r²SCAN shifted to the HSE06 gap predicts that SrPbCdO2Br2 [Cm] has a n (λ = 589 nm, E at 43° to a) of 2.08, a refractive index (589 nm, 11° from c) of 2.13 and a RI at 589 nm (along b) of 2.13.